Computed values

Q: What does HSE06 give for a Sn atom occupying a Hf lattice site neighboring a Ti atom occupying a Hf lattice site in m-hafnia (charge -1, spin 1/2, about C1 symmetry, nucleus: O with 3 Hf at 2.11 to 2.22 Å and 1 Ti at 2.19 Å, 2.19 Å from the atom with the most spin) (remark: the sign means little, as η is near 1)?
A: The ¹⁷O quadrupolar coupling constant CQ is 0.62 MHz and the η is 0.95.

Q: What does r2SCAN on HSE06 geometries give for a Hg atom occupying an Al lattice site in sapphire (aluminum oxide) (charge +1, spin 1, about C3 symmetry, nucleus: O with 3 Al at 1.87 to 2.03 Å and 1 Hg at 2.17 Å, 2.17 Å from the atom with the most spin, mean of 3 alike)?
A: The ¹⁷O quadrupolar coupling constant CQ is -4.39 MHz and the spin-up minus spin-down electron count in the atom's Voronoi cell is 0.242 electrons.

Q: What does r2SCAN on HSE06 geometries give for a Mg atom occupying a Ga lattice site neighboring a Zn atom occupying a Ga lattice site in β-gallium(III) oxide (charge 0, spin 1, on the Ga site with 4 O at a mean 1.84 Å and the Ga site with 6 O at a mean 2.00 Å, about C1 symmetry, nucleus: O with 3 Ga at 1.86 to 2.00 Å, 2.49 Å from the atom with the most spin) (remark: the ground state is unsure)?
A: The ¹⁷O quadrupolar coupling constant CQ is 2.75 MHz and the spin-up minus spin-down electron count in the atom's Voronoi cell is 0.164 electrons.

Q: What does r2SCAN on HSE06 geometries give for an Al atom occupying a Si lattice site neighboring an Al atom occupying a Si lattice site in zircon (ZrSiO4) (charge -1, spin 1/2, about Cs symmetry, nucleus: O with 1 Al at 1.73 Å and 2 Zr at 2.05 to 2.20 Å, 2.78 Å from the atom with the most spin, mean of 2 alike) (remark: this charge is never the stable one; the sign means little, as η is near 1)?
A: The ¹⁷O quadrupolar coupling constant CQ is 0.43 MHz.